Computed values

Compound	Symmetry	Method	Result
Pb4Sn2Ta2O13	Imm2	DFT-r2SCAN	Ta–O nearest-neighbor distance 1.94 Å; Sn–O nearest-neighbor distance 2.03 Å; Pb–O nearest-neighbor distance 2.29 Å
MnO8OsPb2	Cmmm, no. 65	DFT-r2SCAN	Os–O nearest-neighbor distance 1.86 Å; Mn–O nearest-neighbor distance 1.89 Å; Pb–O nearest-neighbor distance 2.17 Å
Ca4Ga5Sc	P4/mmm, no. 123	DFT-r2SCAN	first-neighbor distance r(Ga–Ga) 2.88 Å; Sc–Ga nearest-neighbor distance 2.91 Å; Ca–Ga nearest-neighbor distance 3.13 Å
CrCuO6Ru	Cc, no. 9	r2SCAN+U	Cr–O nearest-neighbor distance 1.78 Å; Ru–O nearest-neighbor distance 1.84 Å; Cu–O nearest-neighbor distance 1.97 Å
Tl2MgHgI6	R3	r2SCAN+rVV10	Hg–I nearest-neighbor distance 2.76 Å; Mg–I nearest-neighbor distance 2.77 Å; Tl–I nearest-neighbor distance 3.39 Å
Au2NiSc3	P4/mmm, no. 123	DFT-r2SCAN	Sc–Ni nearest-neighbor distance 2.77 Å; Sc–Au nearest-neighbor distance 2.91 Å
PS4Sc6	Cmcm, no. 63	DFT-r2SCAN	Sc–S nearest-neighbor distance 2.49 Å; Sc–P nearest-neighbor distance 2.61 Å
Br5PdPt	C2/m, no. 12	r2SCAN+rVV10	Pd–Br nearest-neighbor distance 2.45 Å; Pt–Br nearest-neighbor distance 2.47 Å
Ni3Sc3Zn	Cmcm, no. 63	DFT-r2SCAN	first-neighbor distance r(Ni–Ni) 2.33 Å; Ni–Zn nearest-neighbor distance 2.45 Å; Sc–Ni nearest-neighbor distance 2.58 Å
CsPmSiO4	P21/m	DFT-r2SCAN	Si–O nearest-neighbor distance 1.62 Å; Pm–O nearest-neighbor distance 2.35 Å; Cs–O nearest-neighbor distance 3.04 Å
Cu2NiS4Si	Fmm2, no. 42	DFT-r2SCAN	Si–S nearest-neighbor distance 2.15 Å; Ni–S nearest-neighbor distance 2.26 Å; Cu–S nearest-neighbor distance 2.27 Å
GdIrO6Sr2	P2_1/c, no. 14	DFT-r2SCAN	Ir–O nearest-neighbor distance 1.96 Å; Gd–O nearest-neighbor distance 2.24 Å; Sr–O nearest-neighbor distance 2.55 Å
C18H20Cl6N2O2Pt	P-1	r2SCAN+rVV10	H–O nearest-neighbor distance 0.97 Å; N–H nearest-neighbor distance 1.05 Å; H–C nearest-neighbor distance 1.08 Å; N–C nearest-neighbor distance 1.32 Å; first-neighbor distance r(C–C) 1.37 Å; Pt–Cl nearest-neighbor distance 2.33 Å
BrSrTeTl	R3m, no. 160	r2SCAN+rVV10	Sr–Br nearest-neighbor distance 3.14 Å; Sr–Te nearest-neighbor distance 3.26 Å; Tl–Te nearest-neighbor distance 3.27 Å
TiZnZr4	P4/mmm, no. 123	DFT-r2SCAN	Zr–Zn nearest-neighbor distance 2.91 Å; Zr–Ti nearest-neighbor distance 2.99 Å
CuRuSc2	P4/mmm, no. 123	DFT-r2SCAN	Sc–Cu nearest-neighbor distance 2.78 Å; Sc–Ru nearest-neighbor distance 2.78 Å
IrRuZr6	I4/mmm, no. 139	DFT-r2SCAN	Zr–Ir nearest-neighbor distance 2.84 Å; Zr–Ru nearest-neighbor distance 2.84 Å; first-neighbor distance r(Zr–Zr) 3.13 Å
C15H16O4	P2_1, no. 4	r2SCAN+rVV10	C–H nearest-neighbor distance 1.08 Å; C–O nearest-neighbor distance 1.21 Å; first-neighbor distance r(C–C) 1.39 Å
HfSi2Ti	Pmn2_1, no. 31	DFT-r2SCAN	first-neighbor distance r(Si–Si) 2.42 Å; Ti–Si nearest-neighbor distance 2.57 Å; Hf–Si nearest-neighbor distance 2.67 Å
FeRhS4	P2_1/c, no. 14	DFT-r2SCAN	first-neighbor distance r(S–S) 2.20 Å; Fe–S nearest-neighbor distance 2.25 Å; Rh–S nearest-neighbor distance 2.37 Å
CoF6Li6O	C2/m, no. 12	r2SCAN+U	Li–F nearest-neighbor distance 1.97 Å; Co–O nearest-neighbor distance 2.03 Å
TaWMo2	P4/mmm	DFT-r2SCAN	W–Mo nearest-neighbor distance 2.74 Å; Ta–Mo nearest-neighbor distance 2.78 Å
Pt5Ag	P4/mmm	DFT-r2SCAN	first-neighbor distance r(Ag–Ag) 2.78 Å; first-neighbor distance r(Pt–Pt) 2.78 Å
Eu3Ga2As4	C2/c	r2SCAN+rVV10	Ga–As nearest-neighbor distance 2.45 Å; Eu–As nearest-neighbor distance 2.96 Å
Br3CaNa	R-3, no. 148	r2SCAN+rVV10	Ca–Br nearest-neighbor distance 2.86 Å; Na–Br nearest-neighbor distance 2.89 Å
ScSi5V5	C2/m, no. 12	DFT-r2SCAN	V–Si nearest-neighbor distance 2.36 Å; first-neighbor distance r(Si–Si) 2.38 Å; Sc–Si nearest-neighbor distance 2.64 Å
AgAs2Nd	P4/nmm, no. 129	DFT-r2SCAN	Ag–As nearest-neighbor distance 2.76 Å; first-neighbor distance r(As–As) 2.85 Å; Nd–As nearest-neighbor distance 3.03 Å
Pd2SiTi	Cmcm, no. 63	DFT-r2SCAN	Pd–Si nearest-neighbor distance 2.42 Å; Ti–Si nearest-neighbor distance 2.68 Å
Cu5NiPd6	Cmmm, no. 65	DFT-r2SCAN	Ni–Pd nearest-neighbor distance 2.56 Å; Pd–Cu nearest-neighbor distance 2.57 Å
EuSbSc	I4/mmm, no. 139	r2SCAN+rVV10	Sc–Sb nearest-neighbor distance 3.04 Å; Eu–Sb nearest-neighbor distance 3.31 Å
B7RuTa3	Cmcm, no. 63	DFT-r2SCAN	first-neighbor distance r(B–B) 1.67 Å; Ru–B nearest-neighbor distance 2.21 Å; Ta–B nearest-neighbor distance 2.35 Å
Ni3RhSi4Zr2	P-4m2, no. 115	DFT-r2SCAN	Ni–Si nearest-neighbor distance 2.21 Å; Rh–Si nearest-neighbor distance 2.34 Å; Zr–Ni nearest-neighbor distance 2.94 Å